DFT (r2SCAN) gives Co13Ni16 (I-43m) a net magnetic moment of 1.22 μB per atom. r2SCAN+rVV10 predicts that CuPt2Se4 (P2/m) has a net magnetic moment of 0.00 μB per atom. r2SCAN+rVV10 gives Na3ErI6 (C2) (remark: 4f moments left out) a net magnetic moment of 0.00 μB per atom. hybrid DFT (HSE06) gives CuAuS (Cmcm) a net magnetic moment of 0.00 μB per atom. r2SCAN+U gives CaCu2V2O8 (P21/c) (remark: the magnetic order is undecided) a net magnetic moment of 0.00 μB per atom. DFT (r2SCAN) predicts that Ca3SnF2 (Cmcm) has a net magnetic moment of 0.00 μB per atom. DFT (r2SCAN) gives HfTiAl (P63/mmc) a net magnetic moment of 0.00 μB per atom. hybrid DFT (HSE06) gives AgHg2BSe4 (I-4) a net magnetic moment of 0.00 μB per atom. r2SCAN+rVV10 gives ZrSiTe (zirconium silicon telluride) (P4/nmm) a net magnetic moment of 0.00 μB per atom. DFT (r2SCAN) gives Mo4Ni3 (P6/mmm) a net magnetic moment of 0.22 μB per atom. DFT (r2SCAN) gives Mn6Fe7 (I4/mmm) a net magnetic moment of 0.14 μB per atom. r2SCAN+U gives Gd2W4O15 (P21/c) (remark: the magnetic order is undecided) a net magnetic moment of 0.00 μB per atom. DFT (r2SCAN) gives NaZn2GaTe4 (I-42m) a net magnetic moment of 0.00 μB per atom. DFT (r2SCAN) gives TiVGeC (P-3m1) a net magnetic moment of 0.00 μB per atom. DFT (r2SCAN) predicts that Hf6PtSb2 (P-62m) has a net magnetic moment of 0.00 μB per atom. DFT (r2SCAN) predicts that HoRhO3 perovskite (remark: 4f moments left out) has a net magnetic moment of 0.00 μB per atom. r2SCAN+rVV10 gives BiIn4Te3 (Pm-3m) a net magnetic moment of 0.00 μB per atom. r2SCAN+rVV10 gives PbCu2CdTe2S2 (C2) a net magnetic moment of 0.00 μB per atom. r2SCAN+rVV10 gives K2PdSe2 (Immm) a net magnetic moment of 0.00 μB per atom. OFR2 gives ThMn2Co3 (P6/mmm) a net magnetic moment of 1.33 μB per atom. DFT (r2SCAN) gives TaNb12Al3 (Pmmm) a net magnetic moment of 0.00 μB per atom. DFT-PBEsol gives Sc2C (discandium carbide) (P-3m1) a net magnetic moment of 0.00 μB per atom. DFT (r2SCAN) gives BiMgO3 (P21/c) a net magnetic moment of 0.00 μB per atom. r2SCAN+rVV10 gives In4SbP3 (Amm2) a net magnetic moment of 0.00 μB per atom. hybrid DFT (HSE06) predicts that SrMg14ZnO16 (P4/mmm) has a net magnetic moment of 0.00 μB per atom. DFT (r2SCAN) gives Ti4SnSb (I4mm) a net magnetic moment of 0.00 μB per atom. hybrid DFT (HSE06) predicts that CaMgS2 (R-3m) has a net magnetic moment of 0.00 μB per atom. r2SCAN+rVV10 predicts that cubic scandium oxide has a net magnetic moment of 0.00 μB per atom. DFT (r2SCAN) gives ScCoAl (Amm2) (remark: the magnetic order is undecided) a net magnetic moment of 0.00 μB per atom. DFT (r2SCAN) predicts that ScSBr (Pmmn) has a net magnetic moment of 0.00 μB per atom. DFT (r2SCAN) predicts that SrMgCoN2 (C2/m) has a net magnetic moment of 0.00 μB per atom. DFT (r2SCAN) gives Th5Ge4Se (Immm) a net magnetic moment of 0.00 μB per atom.